Computed values

| Crystal | Space group | Method | Remark | Formation energy [eV per atom] | expt. |
|---|---|---|---|---|---|
| GdIr9Ge2 | I41/amd | PBE+U | - | -0.14 | - |
| Ag2TaNbO6 | R-3 | r²SCAN | doubtful: it includes the strain energy of another functional's geometry | -2.18 | - |
| Y2Co2AlAs | P4mm, No. 99 | PBE | - | -0.64 | - |
| PbSn2C3 | P3m1, No. 156 | r²SCAN | - | 0.93 | - |
| Hf2Ni2Sn | P4/mbm, No. 127 | PBE | - | -0.57 | - |
| WNbCSi | R3m, No. 160 | MACE-MPA-0 (machine-learned potential) | - | -0.20 | - |
| GaSbSe2Te | R3m | PBE+D3(BJ) | - | -0.24 | - |
| SnSi3C2Ge2 | P3m1 | revPBE+D3(BJ) | - | 0.43 | - |
| CaFe2PAs | I4mm, No. 107 | TPSS | doubtful: it includes the strain energy of another functional's geometry | -0.65 | - |
| Ge2Y2O5 | P-3m1, No. 164 | LDA | doubtful: it includes the strain energy of another functional's geometry | -2.36 | - |
| Ag2In | P6_3/mmc, No. 194 | PBE | - | -0.01 | - |
| ordered ZnS0.6Se0.4 | R3m, No. 160 | PBE | - | -0.75 | - |
| θ-Ni2Si | P63/mmc | SevenNet-0 (machine-learned potential) | - | -0.51 | Ni2Si (orthorhombic, Pnma): formation enthalpy -34.1 kcal/mol (298 K) |
| SbVSe4 | P-6m2, No. 187 | PBE+D3(BJ) | - | -0.26 | - |
| ScH2F | P4/mmm | PBEsol | - | -1.42 | - |
| Hf4CNS2 | P312, No. 149 | MACE-MPA-0 (machine-learned potential) | - | -1.48 | - |
| AgCuAuSn | F-43m | LDA | - | 0.04 | - |
| Ga4As3Sb | Cm | r²SCAN+D4 | - | -0.35 | - |
| Hg3Se2 | P-42_1m, No. 113 | AM05 | doubtful: it includes the strain energy of another functional's geometry | -0.01 | - |
| Au2S | Pn-3m | PET-MAD-S 1.6 (machine-learned potential) | - | -0.11 | - |
| InYTeSe | Ima2, No. 46 | LDA | doubtful: it includes the strain energy of another functional's geometry | -0.92 | - |
| ordered Ti0.5Hf0.5 | Pmm2, No. 25 | r²SCAN | doubtful: it includes the strain energy of another functional's geometry | 0.02 | - |
| TaVTe2 | R-3m, No. 166 | PBEsol | - | 0.19 | - |
| ordered Mg0.25Hg0.75Se | Pm, No. 6 | PBE | doubtful: it includes the strain energy of another functional's geometry | -0.44 | - |